At the harmonic transition-state theory on rev-vdW-DF2 level, BO* dissociation to B* and O* on the Ir(211) surface (remark: this method missed its lab check on barriers; the barrier may be too low, as DFT didn't follow the whole path) shows a log₁₀ of the forward rate constant k_f (s⁻¹) at 200 °C of -3.6, a log₁₀ of the forward rate constant k_f (s⁻¹) at 300 °C of -0.8, a log₁₀ of the forward rate constant k_f (s⁻¹) at 400 °C of 1.2 and a log₁₀(k_−1/s⁻¹), reverse step, per site with θ = 1 for each reacting adsorbate, T = 300 °C of 1.3.
According to harmonic transition-state theory on r2SCAN+rVV10//rev-vdW-DF2, the reaction Zn(C2H5)(acac)* → Zn(acac)* + C2H5* on Rh(111) (acac: acetylacetonate) (remark: the same calculation in rev-vdW-DF2 missed its lab check on barriers; the slab's lower magnetic state isn't used) has a log₁₀ of the forward rate constant k_f (s⁻¹) at 200 °C of 12.4, a log₁₀ of the forward rate constant k_f (s⁻¹) at 300 °C of 12.4, a log₁₀ of the forward rate constant k_f (s⁻¹) at 400 °C of 12.5, a log₁₀(k_−1/s⁻¹), reverse step, per site with θ = 1 for each reacting adsorbate, T = 300 °C of 11.3 and a common logarithm of the reaction probability per molecule striking the surface from the gas at 300 °C of 0.0.
According to harmonic transition-state theory on r2SCAN+rVV10//rev-vdW-DF2, the reaction Ti(CH3)2* → Ti(CH3)* + CH3* on N/Ti-terminated TiN(100) (remark: the same calculation in rev-vdW-DF2 missed its lab check on barriers) has a log₁₀ of the forward rate constant k_f (s⁻¹) at 200 °C of -2.6, a log₁₀ of the forward rate constant k_f (s⁻¹) at 300 °C of 0.5, a log₁₀ of the forward rate constant k_f (s⁻¹) at 400 °C of 2.7 and a log₁₀(k_−1/s⁻¹), reverse step, per site with θ = 1 for each reacting adsorbate, T = 300 °C of 11.3.
According to harmonic transition-state theory on optB88-vdW//rev-vdW-DF2, the reaction CH3C(CH2)CHC(CH2)(CH3)O* → dmpd* + O* on Ru(10-15) (dmpd: 2,4-dimethylpentadienyl) (remark: the same calculation in rev-vdW-DF2 missed its lab check on barriers) has a log₁₀ of the forward rate constant k_f (s⁻¹) at 200 °C of 7.9, a log₁₀ of the forward rate constant k_f (s⁻¹) at 300 °C of 8.9, a log₁₀ of the forward rate constant k_f (s⁻¹) at 400 °C of 9.6 and a log₁₀(k_−1/s⁻¹), reverse step, per site with θ = 1 for each reacting adsorbate, T = 300 °C of -7.7.
According to harmonic transition-state theory on RPBE//rev-vdW-DF2, the reaction CCN* → CN* + C* on Co/Si-terminated CoSi(100) has a log₁₀ of the forward rate constant k_f (s⁻¹) at 200 °C of -3.1, a log₁₀ of the forward rate constant k_f (s⁻¹) at 300 °C of -0.1 and a log₁₀ of the forward rate constant k_f (s⁻¹) at 400 °C of 2.0.
According to harmonic transition-state theory on r2SCAN+rVV10//rev-vdW-DF2, the reaction Mo((CH3)3CN)2Cl2* + H* → Mo((CH3)3CN)2Cl* + HCl* on Mo(110) (remark: the same calculation in rev-vdW-DF2 missed its lab check on barriers; probably too high; only an estimate, as no saddle converged) has a log10(k_f/s⁻¹) at 200 °C, per site at unit coverages of -11.7, a log10(k_f/s⁻¹) at 300 °C, per site at unit coverages of -6.9, a log10(k_f/s⁻¹) at 400 °C, per site at unit coverages of -3.6 and a log₁₀(k_−1/s⁻¹), reverse step, per site with θ = 1 for each reacting adsorbate, T = 300 °C of 13.1.
According to harmonic transition-state theory on rev-vdW-DF2, CH2CHO* → CHCHO* + H* on W(110) (remark: this method missed its lab check on barriers) has a log₁₀ of the forward rate constant k_f (s⁻¹) at 200 °C of 9.7, a log₁₀ of the forward rate constant k_f (s⁻¹) at 300 °C of 10.3, a log₁₀ of the forward rate constant k_f (s⁻¹) at 400 °C of 10.7 and a log₁₀(k_−1/s⁻¹), reverse step, per site with θ = 1 for each reacting adsorbate, T = 300 °C of 4.5.
According to harmonic transition-state theory on r2SCAN+rVV10//rev-vdW-DF2, the reaction CH3F* → CH3* + F* on Al-terminated θ-CuAl2(001) (remark: the same calculation in rev-vdW-DF2 missed its lab check on barriers; a structure isn't fully relaxed) has a log₁₀ of the forward rate constant k_f (s⁻¹) at 200 °C of 9.0, a log₁₀ of the forward rate constant k_f (s⁻¹) at 300 °C of 9.7, a log₁₀ of the forward rate constant k_f (s⁻¹) at 400 °C of 10.1, a log₁₀(k_−1/s⁻¹), reverse step, per site with θ = 1 for each reacting adsorbate, T = 300 °C of -12.0 and a common logarithm of the reaction probability per molecule striking the surface from the gas at 300 °C of -2.4.
At the harmonic transition-state theory on r2SCAN+rVV10//rev-vdW-DF2 level, SiBr3_ads → SiBr2_ads + Br_ads on silicon-terminated tetragonal WSi2(112) (remark: the same calculation in rev-vdW-DF2 missed its lab check on barriers; the saddle has no imaginary mode on a rigid slab; the saddle is mainly another motion than the bond's breaking) shows a log₁₀ of the forward rate constant k_f (s⁻¹) at 200 °C of 10.8, a log₁₀ of the forward rate constant k_f (s⁻¹) at 300 °C of 11.0, a log₁₀ of the forward rate constant k_f (s⁻¹) at 400 °C of 11.2 and a log₁₀(k_−1/s⁻¹), reverse step, per site with θ = 1 for each reacting adsorbate, T = 300 °C of 5.8.
At the harmonic transition-state theory on r2SCAN+rVV10//rev-vdW-DF2 level, Si2H6(ads) → SiH3SiH2(ads) + H(ads) on tetragonal MoSi2(112) (Si termination, Si precoverage 16.9 nm⁻²) (supercell area of 1.24 nm²) (remark: the same calculation in rev-vdW-DF2 missed its lab check on clean surfaces' barriers; the surface itself rearranges; the layer rearranges into a lower form than its reference; the layer has a lower arrangement that the search missed; counts from the reactant's rearranged layer) shows a log₁₀ of the forward rate constant k_f (s⁻¹) at 200 °C of 8.3, a log₁₀ of the forward rate constant k_f (s⁻¹) at 300 °C of 9.0, a log₁₀ of the forward rate constant k_f (s⁻¹) at 400 °C of 9.4 and a log₁₀(k_−1/s⁻¹), reverse step, per site with θ = 1 for each reacting adsorbate, T = 300 °C of -3.6.
At the harmonic transition-state theory on r2SCAN+rVV10//rev-vdW-DF2 level, Ti(CH3)2* → Ti(CH2)(CH3)* + H* on the Si-terminated C54-TiSi2(111) surface (remark: the same calculation in rev-vdW-DF2 missed its lab check on barriers) shows a log₁₀ of the forward rate constant k_f (s⁻¹) at 200 °C of 2.1, a log₁₀ of the forward rate constant k_f (s⁻¹) at 300 °C of 3.7, a log₁₀ of the forward rate constant k_f (s⁻¹) at 400 °C of 4.9 and a log₁₀(k_−1/s⁻¹), reverse step, per site with θ = 1 for each reacting adsorbate, T = 300 °C of 3.6.
According to harmonic transition-state theory on optB88-vdW//rev-vdW-DF2, the decomposition of Ni(CO)4* to Ni(CO)3* + CO* on the (110) face of NiAl terminated by both aluminum and nickel and carrying 12.8 Al adatoms per square nanometer (supercell area of 0.94 nm²) (remark: the same calculation in rev-vdW-DF2 missed its lab check on clean surfaces' barriers; the surface itself rearranges; an adsorbed state may be short-lived; the saddle has no imaginary mode on a rigid slab; may be too fast, as any rise to the separated fragments isn't counted) has a log₁₀ of the forward rate constant k_f (s⁻¹) at 200 °C of 5.9, a log₁₀ of the forward rate constant k_f (s⁻¹) at 300 °C of 6.8 and a log₁₀ of the forward rate constant k_f (s⁻¹) at 400 °C of 7.4.
At the harmonic transition-state theory on r2SCAN+rVV10//rev-vdW-DF2 level, the surface reaction SiFCH3* → SiCH3* + F* on the Si-terminated MnP-type RhSi(011) surface (axes b < a < c) (remark: the same calculation in rev-vdW-DF2 missed its lab check on barriers) shows a log₁₀ of the forward rate constant k_f (s⁻¹) at 200 °C of 8.2, a log₁₀ of the forward rate constant k_f (s⁻¹) at 300 °C of 8.9, a log₁₀ of the forward rate constant k_f (s⁻¹) at 400 °C of 9.5 and a log₁₀(k_−1/s⁻¹), reverse step, per site with θ = 1 for each reacting adsorbate, T = 300 °C of 8.6.
At the harmonic transition-state theory on RPBE//rev-vdW-DF2 level, the bond-breaking step that turns adsorbed Al(CH3)2Cl into adsorbed Al(CH3)2 plus chlorine adatom on Al/Ir-terminated IrAl(110) shows a log₁₀ of the forward rate constant k_f (s⁻¹) at 200 °C of 8.4, a log₁₀ of the forward rate constant k_f (s⁻¹) at 300 °C of 9.3, a log₁₀ of the forward rate constant k_f (s⁻¹) at 400 °C of 9.9, a log₁₀(k_−1/s⁻¹), reverse step, per site with θ = 1 for each reacting adsorbate, T = 300 °C of 11.0 and a common logarithm of the reaction probability per molecule striking the surface from the gas at 300 °C of -2.2.
According to harmonic transition-state theory on rev-vdW-DF2, the reaction ZrI3* → ZrI2* + I* on Si-terminated ZrSi2(021) (axes c < a < b) (remark: this method missed its lab check on barriers) has a log₁₀ of the forward rate constant k_f (s⁻¹) at 200 °C of 7.9, a log₁₀ of the forward rate constant k_f (s⁻¹) at 300 °C of 8.7, a log₁₀ of the forward rate constant k_f (s⁻¹) at 400 °C of 9.2 and a log₁₀(k_−1/s⁻¹), reverse step, per site with θ = 1 for each reacting adsorbate, T = 300 °C of 7.3.
At the harmonic transition-state theory on optB88-vdW//rev-vdW-DF2 level, dissociation of adsorbed AlH2Br into AlH2* and Br* on Al-terminated Al3Ti(110) (remark: the same calculation in rev-vdW-DF2 missed its lab check on barriers) shows a log₁₀ of the forward rate constant k_f (s⁻¹) at 200 °C of 10.7, a log₁₀ of the forward rate constant k_f (s⁻¹) at 300 °C of 11.1, a log₁₀ of the forward rate constant k_f (s⁻¹) at 400 °C of 11.3, a log₁₀(k_−1/s⁻¹), reverse step, per site with θ = 1 for each reacting adsorbate, T = 300 °C of 12.4 and a common logarithm of the reaction probability per molecule striking the surface from the gas at 300 °C of 0.0.
According to harmonic transition-state theory on optB88-vdW//rev-vdW-DF2, the reaction Co(Me-amd)* → Co(CH3NC(CH3)NCH2)* + H* on Co/Si-terminated CoSi2(110) (Me-amd: N,N'-dimethylacetamidinate) (remark: the same calculation in rev-vdW-DF2 missed its lab check on barriers) has a log₁₀ of the forward rate constant k_f (s⁻¹) at 200 °C of 4.8, a log₁₀ of the forward rate constant k_f (s⁻¹) at 300 °C of 6.2, a log₁₀ of the forward rate constant k_f (s⁻¹) at 400 °C of 7.2 and a log₁₀(k_−1/s⁻¹), reverse step, per site with θ = 1 for each reacting adsorbate, T = 300 °C of 6.5.
According to harmonic transition-state theory on optB88-vdW//rev-vdW-DF2, the PF2_ads → PF_ads + F_ads step on the Ru/Si-terminated surface of CsCl-type RuSi(110) (remark: the same calculation in rev-vdW-DF2 missed its lab check on barriers) has a log₁₀ of the forward rate constant k_f (s⁻¹) at 200 °C of 4.8, a log₁₀ of the forward rate constant k_f (s⁻¹) at 300 °C of 6.2, a log₁₀ of the forward rate constant k_f (s⁻¹) at 400 °C of 7.2 and a log₁₀(k_−1/s⁻¹), reverse step, per site with θ = 1 for each reacting adsorbate, T = 300 °C of 6.0.
According to harmonic transition-state theory on r2SCAN+rVV10//rev-vdW-DF2, the reaction Mo((CH3)3CN)2(N(CH3)2)2(NH)* → Mo((CH3)3CN)2(N(CH3)2)2* + NH* on Mo/N-terminated β-Mo2N(001) (remark: the same calculation in rev-vdW-DF2 missed its lab check on barriers) has a log₁₀ of the forward rate constant k_f (s⁻¹) at 200 °C of 5.7, a log₁₀ of the forward rate constant k_f (s⁻¹) at 300 °C of 7.1, a log₁₀ of the forward rate constant k_f (s⁻¹) at 400 °C of 8.0 and a log₁₀(k_−1/s⁻¹), reverse step, per site with θ = 1 for each reacting adsorbate, T = 300 °C of -4.6.
According to harmonic transition-state theory on RPBE//rev-vdW-DF2, the TaNCl3(a) → TaCl3(a) + N(a) step on an ε-TaN(10-11) slab terminated by N (remark: the saddle is mainly another motion than the bond's breaking) has a log₁₀ of the forward rate constant k_f (s⁻¹) at 200 °C of -6.1, a log₁₀ of the forward rate constant k_f (s⁻¹) at 300 °C of -2.9, a log₁₀ of the forward rate constant k_f (s⁻¹) at 400 °C of -0.6 and a log₁₀(k_−1/s⁻¹), reverse step, per site with θ = 1 for each reacting adsorbate, T = 300 °C of 4.8.
According to harmonic transition-state theory on RPBE//rev-vdW-DF2, the reaction CH3CHCH2* → CH3CHCH* + H* on Ni-terminated δ-Ni2Si(100) (axes b < a < c) has a log₁₀ of the forward rate constant k_f (s⁻¹) at 200 °C of 2.9, a log₁₀ of the forward rate constant k_f (s⁻¹) at 300 °C of 4.6, a log₁₀ of the forward rate constant k_f (s⁻¹) at 400 °C of 5.9, a log₁₀(k_−1/s⁻¹), reverse step, per site with θ = 1 for each reacting adsorbate, T = 300 °C of 8.3 and a common logarithm of the reaction probability per molecule striking the surface from the gas at 300 °C of -7.4.
According to harmonic transition-state theory on RPBE//rev-vdW-DF2, BHCl2* → BHCl* + Cl* on Cu(111) (remark: the reactant is unbound in this method, so this means little) has a log₁₀ of the forward rate constant k_f (s⁻¹) at 200 °C of 10.3, a log₁₀ of the forward rate constant k_f (s⁻¹) at 300 °C of 10.7 and a log₁₀ of the forward rate constant k_f (s⁻¹) at 400 °C of 11.1.
According to harmonic transition-state theory on rev-vdW-DF2, the reaction Ir(acac)(CO)* → Ir(CO)* + acac* on Si-terminated IrSi(011) (axes b < a < c) (acac: acetylacetonate) (remark: this method missed its lab check on barriers; the barrier may be far too high, as the path may not begin at the reactant's lowest pose) has a log₁₀ of the forward rate constant k_f (s⁻¹) at 200 °C of -2.0, a log₁₀ of the forward rate constant k_f (s⁻¹) at 300 °C of 0.9, a log₁₀ of the forward rate constant k_f (s⁻¹) at 400 °C of 2.9 and a log₁₀(k_−1/s⁻¹), reverse step, per site with θ = 1 for each reacting adsorbate, T = 300 °C of 2.6.
According to harmonic transition-state theory on RPBE//rev-vdW-DF2, the reaction Ni(tmeda)Cl2* → NiCl2* + tmeda* on Si-terminated NiSi2(111) (tmeda: tetramethylethylenediamine) (remark: may be bound too weakly, as this method favours another spin; the path may rise further; a lower path, on which other bonds change too, may exist; it probably has a faster way to split; only an estimate, as no saddle converged) has a log₁₀ of the forward rate constant k_f (s⁻¹) at 200 °C of 5.7, a log₁₀ of the forward rate constant k_f (s⁻¹) at 300 °C of 6.8, a log₁₀ of the forward rate constant k_f (s⁻¹) at 400 °C of 7.6, a log₁₀(k_−1/s⁻¹), reverse step, per site with θ = 1 for each reacting adsorbate, T = 300 °C of 2.5 and a common logarithm of the reaction probability per molecule striking the surface from the gas at 300 °C of -8.6.
According to harmonic transition-state theory on r2SCAN+rVV10//rev-vdW-DF2, Ta(C2H4)I4* → TaI4* + C2H4* on Al-terminated Al3Ta(110) (remark: the same calculation in rev-vdW-DF2 missed its lab check on barriers) has a log₁₀ of the forward rate constant k_f (s⁻¹) at 200 °C of 8.5, a log₁₀ of the forward rate constant k_f (s⁻¹) at 300 °C of 9.3, a log₁₀ of the forward rate constant k_f (s⁻¹) at 400 °C of 9.8 and a log₁₀(k_−1/s⁻¹), reverse step, per site with θ = 1 for each reacting adsorbate, T = 300 °C of 2.8.
At the harmonic transition-state theory on r2SCAN+rVV10//rev-vdW-DF2 level, the splitting of adsorbed Al(CH3CH(CH2)CH3)Cl2 into surface-bound Al(CH3CH(CH2)CH3)Cl and one chlorine adatom on the Al/Sc-terminated (111) face of Al3Sc (remark: the same calculation in rev-vdW-DF2 missed its lab check on barriers) shows a log₁₀ of the forward rate constant k_f (s⁻¹) at 200 °C of 11.3, a log₁₀ of the forward rate constant k_f (s⁻¹) at 300 °C of 11.5, a log₁₀ of the forward rate constant k_f (s⁻¹) at 400 °C of 11.7, a log₁₀(k_−1/s⁻¹), reverse step, per site with θ = 1 for each reacting adsorbate, T = 300 °C of 9.5 and a common logarithm of the reaction probability per molecule striking the surface from the gas at 300 °C of 0.0.
According to harmonic transition-state theory on optB88-vdW//rev-vdW-DF2, the reaction NbH2(Cp)* → NbH(Cp)* + H* on Si-terminated NbSi2(10-12) (remark: the same calculation in rev-vdW-DF2 missed its lab check on barriers; the surface itself rearranges) has a log₁₀ of the forward rate constant k_f (s⁻¹) at 200 °C of 10.4, a log₁₀ of the forward rate constant k_f (s⁻¹) at 300 °C of 10.9 and a log₁₀ of the forward rate constant k_f (s⁻¹) at 400 °C of 11.3.